Computed values

[r2SCAN+rVV10 + harmonic transition-state theory on rescaled rev-vdW-DF2 geometries and vibrations] inward F diffusion at the C54 TiSi2(131) surface with Si/Ti termination, axes a < b < c, the most weakly bound atom of an adsorbed layer of 9.5 F atoms/nm² (7 per cell), with the others left on the surface, from its most stable site on the surface to that up to 2.15 Å deep (remark: not checked against measurements; metastable, as a structure with a displaced host atom lies lower; rough, as the saddle is mainly a motion of other atoms; the saddle leads to a state with another adatom moved): log10 of the rate coefficient in 1/s at 200 °C = -23.6, log10 of the rate coefficient in 1/s at 300 °C = -17.3, log10 of the rate coefficient in 1/s at 400 °C = -12.9
[BEEF-vdW + harmonic transition-state theory on rescaled rev-vdW-DF2 geometries and vibrations] diffusion of subsurface F toward the Al-terminated NiAl(100) surface, F areal density 1.5 nm⁻², from the energetically preferred site 2.15–4.3 Å below the surface to that in the top 2.15 Å (remark: not checked against measurements): log10 of the rate coefficient in 1/s at 200 °C = 11.5, log10 of the rate coefficient in 1/s at 300 °C = 11.7, log10 of the rate coefficient in 1/s at 400 °C = 11.9
[rev-vdW-DF2 + harmonic transition-state theory] outward H diffusion at Ru(10-11), H coverage 1.5 atoms/nm², from the most stable site at 2.15–4.3 Å depth to the most stable subsurface site up to 2.15 Å deep, tunneling neglected (remark: this method missed its lab check): log10 of the rate coefficient in 1/s at 200 °C = 7.1, log10 of the rate coefficient in 1/s at 300 °C = 8.2, log10 of the rate coefficient in 1/s at 400 °C = 8.9
[transition-state theory on r2SCAN+rVV10] ZrO2 glass, reaction Zr-O + H2S → Zr-SH + H-O of one molecule with one Zr-O bond, attack on Zr bonded to 6 O, cleaving one 1.96 Å bond to O that bridges 2 Zr at 146°, site chosen for low product energy (remark: not checked against measurements; a learned potential made the glass; other bonds change too; the search is unsure in glasses with a metal; no tunnelling or back reaction): log₁₀ k (k in s⁻¹, from the reactant complex, 400 °C) = 9.7, log10 of the reaction rate per bond in s⁻¹ at 400 °C, in equilibrium with the gas at 1 bar = -6.1, log₁₀ k (k in s⁻¹, from the reactant complex, 900 °C) = 11.2, log10 of the reaction rate per bond in s⁻¹ at 900 °C, in equilibrium with the gas at 1 bar = -1.5
[r2SCAN+rVV10 + harmonic transition-state theory on rescaled rev-vdW-DF2 geometries and vibrations] P diffusion into the W(110) surface, 1.8 P atoms/nm², from the most stable surface site to the most stable site 2.15–4.3 Å below the surface (remark: not checked against measurements; the saddle leads to a state with a displaced host atom): log10 of the rate coefficient in 1/s at 200 °C = -83.7, log10 of the rate coefficient in 1/s at 300 °C = -66.9, log10 of the rate coefficient in 1/s at 400 °C = -55.2
[transition-state theory on r2SCAN+rVV10] SiOCN glass (H atomic fraction 11%, model stoichiometry Si40O40N18C10H14), reaction Si-C + CH3OH → Si-OCH3 + H-C of one molecule with one Si-C bond, 1.98 Å bond (chosen for low TS and low product), Si attacked with 2 O, 1 N and 1 C neighbours, leaving C with 2 H and 2 Si neighbours at 97°, 109° and 140° to the bond (remark: not checked against measurements; the glass is a bond-switching model; may be several orders of magnitude too high; no tunnelling or back reaction): log₁₀ k (k in s⁻¹, from the reactant complex, 25 °C) = 12.7, log10 of the reaction rate per bond in s⁻¹ at 25 °C, in equilibrium with the gas at 1 bar = -3.4
[BEEF-vdW + harmonic transition-state theory on rescaled rev-vdW-DF2 geometries and vibrations] boron ingress at the Al/Ru-terminated (110) face of RuAl, 1.3 B atoms/nm², from the lowest-energy site within 2.15 Å below the surface to the lowest-energy site at a depth of 2.15–4.3 Å (remark: not checked against measurements): log10 of the rate coefficient in 1/s at 200 °C = -0.9, log10 of the rate coefficient in 1/s at 300 °C = 1.5, log10 of the rate coefficient in 1/s at 400 °C = 3.2
[RPBE + harmonic transition-state theory on rescaled rev-vdW-DF2 geometries and vibrations] N diffusion into the Nb(110) surface, N coverage 1.6 × 10¹⁴ cm⁻², on-surface → subsurface (to 2.15 Å depth), lowest-energy site for each (remark: the same calculation in rev-vdW-DF2 missed its lab check): log10 of the rate coefficient in 1/s at 200 °C = -0.3, log10 of the rate coefficient in 1/s at 300 °C = 2.0, log10 of the rate coefficient in 1/s at 400 °C = 3.6
[transition-state theory on r2SCAN+rVV10] WO3 glass, reaction W-O + H2S → W-SH + H-O of one molecule with one W-O bond, at one 1.7 Å bond picked for a low transition state, with the attacked W bonded to 4 O, and the leaving O to 1 W (remark: not checked against measurements; a learned potential made the glass; other bonds change too; its cells are open ones, with large voids; the search is unsure in glasses with a metal; includes the molecule's move from another atom, where it may react more easily; the attacked bond doesn't fully break; no tunnelling or back reaction): log₁₀ k (k in s⁻¹, from the reactant complex, 400 °C) = 9.0, log₁₀ k (k in s⁻¹, from the reactant complex, 900 °C) = 10.5
[r2SCAN+rVV10 + harmonic transition-state theory on rescaled rev-vdW-DF2 geometries and vibrations] outward F diffusion at Mo(100), F areal density 1.3 nm⁻², from the energetically preferred site 2.15–4.3 Å below the surface to that in the top 2.15 Å (remark: not checked against measurements): log10 of the rate coefficient in 1/s at 200 °C = 9.5, log10 of the rate coefficient in 1/s at 300 °C = 10.1, log10 of the rate coefficient in 1/s at 400 °C = 10.6
[transition-state theory on r2SCAN+rVV10] amorphous silicon oxycarbide with 9% C and no H (modelled as Si42C10O64), reaction Si-O + HBr → Si-Br + H-O of one molecule with one Si-O bond, at one 1.68 Å bond picked for a low transition state, with the attacked Si bonded to 3 O and 1 C, and the leaving O to 2 Si at an angle of 125° to the bond (remark: not checked against measurements; the glass is a bond-switching model; may be several orders of magnitude too high; no tunnelling or back reaction): log₁₀ k (k in s⁻¹, from the reactant complex, 25 °C) = 0.9, log10 of the reaction rate per bond in s⁻¹ at 25 °C, in equilibrium with the gas at 1 bar = 0.9
[RPBE + harmonic transition-state theory on rescaled rev-vdW-DF2 geometries and vibrations] inward diffusion of C at the Ni/Si-terminated NiSi(010) surface, axes b < a < c, 1.7 C atoms/nm², from its most stable site on the surface to that up to 2.15 Å deep (remark: not checked against measurements; the saddle leads to a state with a displaced host atom): log10 of the rate coefficient in 1/s at 200 °C = -1.5, log10 of the rate coefficient in 1/s at 300 °C = 1.1, log10 of the rate coefficient in 1/s at 400 °C = 2.9